Calculated properties

r²SCAN+rVV10 shifted to the HSE06 gap run on Ag2RbCsBr4 (P4/mmm, #123) finished: n(E ⊥ c) at 589 nm = 2.03, nc(589 nm) = 1.84
r²SCAN shifted to the HSE06 gap run on Ta2Ca3O8 (Cmce, #64) finished: real part of the refractive index for E ∥ a at 589 nm = 1.86, nb(589 nm) = 1.83, nc(589 nm) = 1.84
r²SCAN shifted to the HSE06 gap run on CeCs2O3 (Cmc21, #36) finished: real part of the refractive index for E ∥ a at 589 nm = 1.84, nb(589 nm) = 1.90, nc(589 nm) = 1.93
r²SCAN shifted to the HSE06 gap run on YSmK2O4 (P2/m, #10) finished: index of refraction at 589 nm for light polarized perpendicular to the ab-plane = 1.79, nb(589 nm) = 1.87, real part of the refractive index for E ∥ a at 589 nm = 1.87
r²SCAN+rVV10 shifted to the HSE06 gap run on CH2N4 (P1, #1) finished: refractive index at 589 nm for light polarized at 28° to a = 1.45, principal refractive index at 589 nm (44° from b) = 1.77, n(589 nm) at 4° from c = 1.82
r²SCAN+U shifted to the HSE06 gap run on VYSbO6 (Cc, #9) finished: n(589 nm) at 10° from c = 1.99, nb(589 nm) = 2.13, refractive index n for 589 nm light polarised nearly normal to the b–c plane = 2.14
r²SCAN+U shifted to the HSE06 gap run on CrAlMnO4 (Imma, #74) finished: real part of the refractive index for E ∥ a at 589 nm = 1.98, nb(589 nm) = 2.02, nc(589 nm) = 2.00
r²SCAN+rVV10 shifted to the HSE06 gap run on C6H9NO7S (P-1, #2) finished: principal refractive index at 589 nm (15° from b) = 1.50, refractive index at 589 nm for light polarized at 41° to a = 1.80, n(589 nm) at 38° from c = 1.84
r²SCAN shifted to the HSE06 gap run on Na2LiAlAs2 (Ibam) finished: real part of the refractive index for E ∥ a at 589 nm = 3.00, nb(589 nm) = 2.96, nc(589 nm) = 3.14
r²SCAN shifted to the HSE06 gap+SOC run on AuAsP2O8 (C2/m) finished: refractive index at 589 nm for light polarized at 33° to a = 1.74, nb(589 nm) = 1.74, n(589 nm) at 43° from c = 1.84
r²SCAN shifted to the HSE06 gap run on CaAgF5 (P-1) finished: n(589 nm) at 50° from c = 1.74, refractive index at 589 nm for light polarized at 50° to a = 1.88, refractive index at 589 nm for light polarized at 42° to a = 2.24
r²SCAN+rVV10 shifted to the HSE06 gap run on HgGeI4 (C2/m) finished: refractive index n for 589 nm light polarised nearly normal to the b–c plane = 3.02, nb(589 nm) = 3.10, n(589 nm) at 6° from c = 3.16